With GGA-PBEsol, we obtain for TbYCuInC [Pmm2] (2 + 2 superlattice) a magnetic moment per atom of 1.2 Bohr magnetons per atom.

With MS1, we obtain for TiWSi2O8 [Pmm2, orthorhombic] (periodic 2/2 multilayer) a magnetic moment per atom of 0.0 Bohr magnetons per atom.

With GGA-PBEsol, we obtain for NiPtAu2Ag4 [Pc, monoclinic] (periodic 2/2 multilayer) a magnetic moment per atom of 0.0 Bohr magnetons per atom.

Calculations on TaFe2Ni2Zn [Imm2, orthorhombic] (periodic 1/1 multilayer) with mBEEF yield a magnetic moment per atom of 0.8 Bohr magnetons per atom.

Calculations on FePtNiCu [I-4m2] with GGA-PBEsol yield a magnetic moment per atom of 1.0 Bohr magnetons per atom.

With GGA-PBEsol, we obtain for LaYCo2Bi4 [P4mm, tetragonal] (periodic 1/1 multilayer) a magnetic moment per atom of 0.2 Bohr magnetons per atom.

With HSE03, we obtain for MnCuCo4Sn2 [P4/mmm] (2 + 2 superlattice) (remark: doubtful: it relaxed to a cell whose proportions differ from the given one's by over 8%) a magnetic moment per atom of 1.3 Bohr magnetons per atom.

Calculations on VGeO2 [R-3m] with r²SCAN yield a magnetic moment per atom of 0.5 Bohr magnetons per atom.

Calculations on Co2FeGa [Fm-3m, cubic] with r²SCAN yield a magnetic moment per atom of 1.3 Bohr magnetons per atom. In the lab, Co2FeGa (Fm-3m) shows a saturation moment per atom of 1.29 μB.

With GGA-PBEsol, we obtain for Sc4CoZnAl2 [R-3m] a magnetic moment per atom of 0.1 Bohr magnetons per atom.

Calculations on Fe6AlGa [Pmmm, orthorhombic] (periodic 3/3 multilayer) with HSE (remark: doubtful: the cells may be in different spin or electronic states, so their differences needn't come from the stated change) yield a magnetic moment per atom of 2.1 Bohr magnetons per atom.

Calculations on NaCuMnTe2 [P3m1, trigonal] with GGA-PBEsol yield a magnetic moment per atom of 1.0 Bohr magnetons per atom.

With DFT-LDA, we obtain for Zr2Co [I4/mmm] a magnetic moment per atom of 0.1 Bohr magnetons per atom.

With DFT-LDA, we obtain for Zr2Fe [I4/mmm] a magnetic moment per atom of 0.1 Bohr magnetons per atom.

With MGGAC, we obtain for Mn2Co4AlGe [P4/mmm, tetragonal] (periodic 1/1 multilayer) a magnetic moment per atom of 1.1 Bohr magnetons per atom.

Calculations on AgAuCu2Co2Sn2 [Pmmm, orthorhombic] (periodic 2/2 multilayer) with GGA-PBEsol yield a magnetic moment per atom of 0.1 Bohr magnetons per atom.

With rVV10, we obtain for a freestanding sheet of ErHCl (two monolayers in the same orientation, chlorine above chlorine) a magnetic moment per atom of 0.9 Bohr magnetons per atom.

With GGA-PBEsol, we obtain for Tm2PdPtSb2 [P-4m2, tetragonal] (periodic 1/1 multilayer) a magnetic moment per atom of 0.5 Bohr magnetons per atom.

Calculations on Zr2Ti2Mn3Rh [P4/mmm, tetragonal] (periodic 4/4 multilayer) with DFT-LDA (remark: doubtful: the result may owe much to the strain of another method's geometry) yield a magnetic moment per atom of 0.4 Bohr magnetons per atom.

With DFT-LDA, we obtain for Ir2Co2SiGe [P4mm, tetragonal] (periodic 1/1 multilayer) a magnetic moment per atom of 0.2 Bohr magnetons per atom.

With GGA-PBEsol, we obtain for ZrMnCoPb [F-43m, cubic] (remark: not the ground state; doubtful: the cells may be in different spin or electronic states, so their differences needn't come from the stated change) a magnetic moment per atom of 0.9 Bohr magnetons per atom.

Calculations on Co5Pd [P-6m2, hexagonal] with GGA-PBEsol yield a magnetic moment per atom of 1.4 Bohr magnetons per atom.

With r²SCAN+rVV10, we obtain for a freestanding sheet of MnSeTe (bilayer, parallel stacking, Se over Te) a magnetic moment per atom of 1.0 Bohr magnetons per atom.

With GGA-PBEsol, we obtain for Mn2FeNi [Cmmm, orthorhombic] (remark: doubtful) a magnetic moment per atom of 0.4 Bohr magnetons per atom.